DFT (r2SCAN) predicts that B1 thorium monoselenide has a theoretical density of 9.84 g/cm^3, a crystal binding energy relative to isolated atoms of 5.95 eV per atom and an electronic density of states at the Fermi level N(EF) of 0.718 per eV per atom. In experiments on it, the density is 10.2 g/cm³ (NaCl type, X-ray density, X-ray diffraction).
HSE06+D3 gives BiSbSe3 in Pnma a net magnetization of 0.00 μ_B/atom.
r²SCAN+rVV10 predicts that CuNa2As in Cmcm has a net magnetization of 0.00 μ_B/atom.
DFT (r2SCAN) predicts that AgSmF4 in P-6 has a ΔHf of -3.38 eV per atom.
hybrid DFT (HSE06) gives ScGd3O6 in Ia-3 a ΔHf of -3.56 eV per atom.
DFT (r2SCAN) predicts that Al2Cd3Se6 in R3 has a theoretical density of 4.71 g/cm^3, an E_compound − E_competing phases of 43 meV per atom and a crystal binding energy relative to isolated atoms of 3.18 eV per atom.
DFT (r2SCAN) predicts that IrMn3La2Si4 in P-4m2 has a theoretical density of 6.82 g/cm^3, an E_compound − E_competing phases of 8 meV per atom, a crystal binding energy relative to isolated atoms of 5.09 eV per atom and an electronic density of states at the Fermi level N(EF) of 0.41 per eV per atom.
DFT (r2SCAN) predicts that the Au3NaO4(211) surface in Pm-3n has a surface energy per unit area of 0.56 J m⁻².
DFT (r2SCAN) predicts that Fe2Co2Al in R-3m has a ΔHf of -0.30 eV per atom.
DFT (r2SCAN) gives AlB2-type Ni2Th a ΔHf of -0.37 eV per atom.
r²SCAN+rVV10 predicts that Hf2CN4 in P-3m1 has a bulk modulus K of 183 GPa.
DFT (r2SCAN) gives CuYBaS3 in Cmcm an atomic volume of 23.2 A^3/atom.
the RPA on formation and cohesion (on r²SCAN's orbitals) predicts that CaP in P-62m has a RPA atomization energy per atom of 3.66 eV per atom and a RPA energy of formation ΔEf of -1.21 eV per atom.
hybrid DFT (HSE06) gives B1 barium telluride a calculated energy gap of 2.34 eV.
HSE06 with spin-orbit coupling predicts that Bi4In4Ba3 in Immm has a decrease in the HSE06 bandgap on including SOC of 0.00 eV.
DFT (r2SCAN) gives Ga2Cu3Sr in Cmcm an atomic volume of 17.6 A^3/atom.